Calculations on gaseous C6F6 (name: hexafluorobenzene) with binary-encounter-Bethe (BEB) theory on Hartree-Fock orbitals with an ωB97M-V threshold (remark: not checked against measurements) yield an electron energy at the peak of the ionization cross section of 110 eV.

With rev-vdW-DF2, we obtain for an ordered monolayer of the carboxylic acid C11H5F17O2 (R-COOH → RCOO* + H*, R = 1H,1H,2H,2H-perfluorodecyl, H* on a surface anion) on unmodified HfO2(001) in the monoclinic phase (grafting density 1.9 molecules/nm², 1 per simulation cell) (remark: includes a rearrangement of the surface) a number of gauche bonds in the tails of 0 per cell, a mean number of bonds to the surface of 2 per molecule and a mean bond length from the molecule's O to the surface's Hf of 2.17 Å.

Calculations on wurtzite AlN with 8.33% Mg and 8.33% Ti on the cation sublattice ((0001) thin film, -3% epitaxial strain, one Al40Mg4Ti4N48 SQS supercell, lowest unconstrained path found for ferroelectric switching of 48 f.u.) with HSE06 on r2SCAN+rVV10 geometries yield a computed band gap (at the transition state) of 3.15 eV.

Calculations on SiH4 adsorbed on bare Ge(100), with buckled dimers (p(2×2)) (coverage 0.78 per nm², intact) with RPA@PBEsol//r2SCAN+rVV10 (remark: not checked against measurements) yield an adsorption energy (negative if bound) of -0.21 eV.

Calculations on Ba on Al's site in wurtzite AlN (P63mc) (charge -1, no free-carrier scattering, averaged over directions) with HSE06 (partly with r2SCAN force constants) + T-matrix and Boltzmann transport (remark: the same calculation in r2SCAN missed its lab check on dopants that give free carriers; the defect's scattering is probably a little low; from a small supercell, whose images affect the defect strongly) yield a threshold defect concentration (lowering the lattice thermal conductivity at 300 K by 10%) of 1.5e+18 cm⁻³ and a threshold defect concentration (lowering the lattice thermal conductivity at 300 K by 50%) of 3.1e+19 cm⁻³.

With HSE06, we obtain for a pair made of interstitial Cl and a monovacancy (Cl(i)–Vac(Si)) in c-Si (spin-polarized, total moment 0 μB at charge state +1 and 1 μB at charge state 0) (remark: may be a broken-symmetry spin state) a transition level above valence band (+1/0) of 0.76 eV and a transition level below conduction band (+1/0) of 0.38 eV.

With PBEsol on r2SCAN geometries, we obtain for an O vacancy (2.0 Å into the amorphous HfO2 from the electrode's outer plane; nearest its centre are N at 1.2 Å, O at 1.8 Å and Ta at 2.0 Å) in a stack of TaN(001)/a-HfO2/TaN(001) MIM structure with 4.8 added oxygen atoms per nm² (remark: atoms' shifts narrowly missed their lab check; one small model of the interface; the stack has a lower, rebuilt form; includes a wider rearrangement of the stack; atoms move off their sites; a lower structure may be missing) an initial-state Ta 4f binding-energy shift caused by the defect (one atom 3.5 Å from the defect's centre) of -0.10 eV, an initial-state N 1s binding-energy shift caused by the defect (one atom 3.5 Å from the defect's centre) of -0.05 eV, an initial-state Hf 4f binding-energy shift caused by the defect (one atom 3.5 Å from the defect's centre) of 0.47 eV, an initial-state O 1s binding-energy shift caused by the defect (one atom 3.5 Å from the defect's centre) of 0.14 eV and an initial-state O 1s binding-energy shift caused by the defect (one atom 3.6 Å from the defect's centre) of -0.07 eV.

Calculations on a free-standing wurtzite (P6_3mc) GaN(0001) slab with 10 cation layers (2×2 slab model with a 35 Å² cross section, F⁻/H⁺ added to the positive/negative side, 3 per side) with r2SCAN+rVV10 (remark: not checked against measurements) yield a change from the bulk in the spacing between cation layers 1 and 2 (counted from the polarization's positive face) of -0.1 %, a change from the bulk in the spacing between cation layers 2 and 3 (counted from the polarization's positive face) of 0.1 %, a change from the bulk in the spacing between cation layers 3 and 4 (counted from the polarization's positive face) of 0.0 %, a change from the bulk in the spacing between cation layers 4 and 5 (counted from the polarization's positive face) of 0.0 %, a change from the bulk in the spacing between cation layers 5 and 6 (counted from the polarization's positive face) of 0.0 % and a change from the bulk in the spacing between cation layers 6 and 7 (counted from the polarization's positive face) of -0.1 %.

With PBEsol, we obtain for polar orthorhombic ZrO2 (space group 29) with cation-site Sr at 6.25% and compensating O vacancies on 3.12% of the O sublattice ((001)-oriented film, ε = -2% (biaxial), one Zr30Sr2O62 special quasirandom structure, monodomain, x1 along the long cell axis, x3 along P referenced to fluorite) (remark: not checked against measurements) a piezoelectric constant e31 of -0.46 C/m², a piezoelectric constant e32 of -2.17 C/m², a piezoelectric constant e15 of -0.05 C/m² and a piezoelectric constant e24 of 0.69 C/m².

With HSE06, we obtain for Bi on As's site in zinc-blende GaAs (F-43m) (neutral) a distance from Bi to Ga (the 4 nearest Ga) of 2.63 Å and a stretching force constant between Bi and Ga (the 4 nearest Ga) of 6.9 eV/Å².

With PBE0-D3(BJ)//ωB97X-D3(BJ), we obtain for the gas-phase dissociation Co(MeCp)2 → Co(MeCp) + MeCp (remark: not checked against measurements) a bond dissociation energy at 0 K of 3.59 eV.

With HSE06, we obtain for interstitial N2 in a-InGaZnO with In:Ga:Zn = 3:1:1 (at a void-edge site hosting molecular N2 at q = 0, one N coordinated to Zn at 2.47 Å, the other not metal-coordinated, E_F = E_C, N2 gas reference) (remark: a learned potential made the glass; not checked against measurements; without dispersion; one site in one model) a formation energy (charge 0) of 1.55 eV.

With PBE0-D3(BJ)//ωB97X-D3(BJ), we obtain for the ScF + F⁻ channel of DEA to gaseous ScF2 (remark: not checked against measurements) a thermochemical threshold energy at 0 K of 3.22 eV.

With r2SCAN+SOC, we obtain for ScNi2In (Fm-3m) (r2SCAN structure) a mean Fermi velocity of 5.36 ×10⁵ m/s.

With HSE06 ΔSCF on r2SCAN+rVV10 geometries, we obtain for a surface Ge atom (bonded to H and 2 Ge, and to In of the adsorbate; 1.3 Å below the adsorbate-free surface's top heavy atom) beside reacted InMe3 (split into C2H6In (on Ge and O) and CH3 (on Si)) on dimer-reconstructed Si0.5Ge0.5(100) bearing OH on Si and H on Ge in all dimers, in an alternating left-right pattern along the row (θ = 0.82 nm⁻²) (remark: its lab check passed, but had no case like this; one random arrangement of the alloy; a 3p hole stands in for the 3d one; other products may be lower) a core-level Ge 3d5/2 binding energy (from the vacuum level of the adsorbate-free surface, calibrated to one measured line) of 33.44 eV and a core-level Ge 3d5/2 binding-energy shift (relative to the substrate's own line) of 0.02 eV.

Calculations on polar orthorhombic (Pca21) ZrO2 with Ce on 12.5% of the cation sites (stress-free, one quasi-random Zr28Ce4O64 cell, uniform polarization reversal with the polar and spacer layers swapping roles) with r2SCAN+rVV10 (remark: not checked against measurements) yield a switching barrier of 24.7 meV per formula unit, an energy of the reversed state relative to the start, with the dopants left in place of 5.1 meV per formula unit and a spontaneous polarization (half the charge switched along c) of 47.6 μC/cm².

Calculations on an In atom (bonded to 5 O; 3.81 Å from the defect) at interstitial H (charge -1; as H on metal; nearest metals In at 1.7 Å, Ga at 1.9 Å, Zn at 2.9 Å, Ga at 3.0 Å and Ga at 3.2 Å) in amorphous 3:1:2 indium-gallium-zinc oxide with LAK on r2SCAN geometries (remark: such values missed their lab check, which had only other elements; a learned potential made the glass; usually not the lowest form at this charge) yield a quadrupole coupling C_Q of ¹¹⁵In of -134 MHz.

With r2SCAN+rVV10//rev-vdW-DF2, we obtain for the reaction Ru(CH2CHCHCH2)(PhEt)(g) + 11/3 O3(g) → Ru(s) + PhEt(g) + 4 CO2(g) + 3 H2O(g) (PhEt: ethylbenzene) (remark: this method missed its lab check, putting depositions too far uphill) an electronic reaction energy of -30.68 eV, a reaction free energy with each gas at 1 bar (200 °C) of -32.83 eV, a reaction free energy with each gas at 1 bar (300 °C) of -33.31 eV and a reaction free energy with each gas at 1 bar (400 °C) of -33.79 eV.

With harmonic transition-state theory on RPBE//rev-vdW-DF2, we obtain for the dissociation of adsorbed SiBr3 into adsorbed SiBr2 and Br on Mo(111) a log10 of the forward rate constant in s⁻¹ (200 °C) of 11.5, a log10 of the forward rate constant in s⁻¹ (300 °C) of 11.7, a log10 of the forward rate constant in s⁻¹ (400 °C) of 11.9 and a log10 of the backward rate constant in s⁻¹ (300 °C, per site at unit coverages) of 3.1.

With r2SCAN ΔSCF on r2SCAN+rVV10 geometries, we obtain for an F atom (in F2Si; bonded to Si; one of 2 alike) of reacted SiF2 (turned into F2HOSi (with OH from the slab, on Si)) on (101) surface of α-cristobalite SiO2 with a single-silanol density of 4.9 nm⁻² (θ = 0.61 nm⁻²) (remark: not checked against measurements; other products may be lower) a core-level F 1s binding-energy shift (relative to F bonded to Si in gaseous SiF2) of -0.80 eV, an initial-state part of the F 1s shift (relative to F bonded to Si in gaseous SiF2) of -0.10 eV and a final-state (screening) part of the F 1s shift (relative to F bonded to Si in gaseous SiF2) of -0.70 eV.

Calculations on gaseous Cu(iPr-amd) (10 Pa in 100 Pa of N2, iPr-amd: N,N'-diisopropylacetamidinate) with unimolecular rate theory on ωB97M(2)//PBE0-D3(BJ) (remark: the same calculation in ωB97M-V missed its lab check on main-group rates; the vapour is mostly oligomers, which may decompose faster; faster routes may be missing) yield a log10 of the total one-step unimolecular decomposition rate by way of monomers in s⁻¹ (100 °C) of -23.7, a log10 of the total one-step unimolecular decomposition rate by way of monomers in s⁻¹ (200 °C) of -13.4, a log10 of the total one-step unimolecular decomposition rate by way of monomers in s⁻¹ (300 °C) of -6.9, a log10 of the total one-step unimolecular decomposition rate by way of monomers in s⁻¹ (400 °C) of -2.6 and a temperature at which the total one-step unimolecular decomposition rate by way of monomers reaches 0.01 s⁻¹ of 420 °C.

Calculations on a Ga atom (bonded to 5 O; 3.12 Å from the defect) at interstitial H (charge -1; as H on metal; nearest metals In at 1.8 Å, Ga at 2.7 Å, In at 2.8 Å, Ga at 2.9 Å and Ga at 3.1 Å) in amorphous In-Ga-O with In:Ga = 1:1 with HSE06 on r2SCAN geometries (remark: such values missed their lab check; a learned potential made the glass; usually not the lowest form at this charge; the sign means little, as η is near 1) yield a quadrupole coupling C_Q of ⁷¹Ga of 13.6 MHz.

Calculations on monoclinic ZrO2 (P21/c) alloyed with Al and Ta at 3.12% and 3.12% of the metal sites, respectively (relaxed lattice parameters and positions (zero stress), one Zr30AlTaO64 SQS, no configurational averaging) with LDA (remark: not checked against measurements) yield a shortest edge of the pseudocubic cell of 5.070 Å, a middle edge of the pseudocubic cell of 5.154 Å and a longest edge of the pseudocubic cell of 5.239 Å.

Calculations on an isolated pair of neutral Cr and Ni atoms (lowest electronic state found, relative to the separate atoms) with scalar-relativistic CCSD(T) (remark: not checked against measurements) yield an interaction energy (0.6 Å apart) of 571.2 eV, an interaction energy (0.7 Å apart) of 312.6 eV, an interaction energy (0.8 Å apart) of 181.3 eV, an interaction energy (0.9 Å apart) of 108.2 eV, an interaction energy (1 Å apart) of 64.21 eV and an interaction energy (1.1 Å apart) of 37.81 eV.

With rev-vdW-DF2, we obtain for Ru in place of one Ti atom 1.3 Å below the Al-terminated Al3Ti(110) surface (remark: this method missed its lab check on pure metals) a substitution energy (Ru taken from solid Ru, Ti returned to solid Ti) of -0.13 eV and a segregation energy (from the like site 4.0 Å deep, negative if this site is favored) of -0.01 eV.

Calculations on Te-doped antipolar orthorhombic Pbca ZrO2 with 12.5% of the cation sites occupied by Te (relaxed lattice parameters and positions (zero stress), one Zr28Te4O64 SQS, no configurational averaging) with r2SCAN+rVV10 (remark: not checked against measurements) yield an energy relative to the polar Pca21 phase of 13.1 meV per formula unit.

With optB86b-vdW, we obtain for a parallel bilayer of BN sliding from Ab Bc to Ab Ca stacking (at +4% biaxial strain, sites lettered from the bottom, anions in capitals) (remark: not checked against measurements; sensitive to the choice of valence shells) an interlayer binding energy of 23.25 meV/Å², a sliding barrier of 5.30 meV per unit cell, a sliding barrier per area of 0.899 meV/Å² and a peak interlayer shear stress of 297 MPa.

Calculations on the nitrogen monovacancy (V_N) in wurtzite InN (P63mc) (defect charge +3, conc. 1E20 cm-3, w/o free-carrier scattering, directional avg.) with r2SCAN + T-matrix and Boltzmann transport (remark: this method missed its lab check on dopants that give free carriers; the defect's scattering is probably a little low; a lower structure may have been missed; this charge state may not be the stable one) yield a lattice thermal conductivity at 200 K of 52.1 W/(m K), a lattice thermal conductivity at 400 K of 32.7 W/(m K) and a lattice thermal conductivity at 600 K of 24.3 W/(m K).

Calculations on gaseous Hf(NMe2)2(OiPr) (name: bis(dimethylamido)(isopropoxo)hafnium) with ωB97M-V without VV10//ωB97X-D3(BJ) yield a dipole moment of 0.37 D.

With r2SCAN-D4//PBE0-D3(BJ), we obtain for the gas-phase reaction Si(nBu)(NMe2)3 → Si(NMe2)3 + nBu a bond dissociation enthalpy at 298 K of 333.7 kJ/mol.

Calculations on the Σ7 (111) twist grain boundary in fcc Rh with r²SCAN (remark: not checked against measurements) yield a work of separation of 3.86 J/m².

With r²SCAN, we obtain for yttrium-doped ZrO2, antipolar orthorhombic phase (Pbca), 6.25% of cation sites doped, 1.56% of oxygen sites vacant as compensation (film constrained in plane to the (001) net of the polar phase, biaxially strained by +1%, own lowest-energy orientation, alloy modeled by one Zr30Y2O63 SQS) (remark: not checked against measurements) a shortest edge of the pseudocubic cell of 5.028 Å, a middle edge of the pseudocubic cell of 5.138 Å and a longest edge of the pseudocubic cell of 5.349 Å.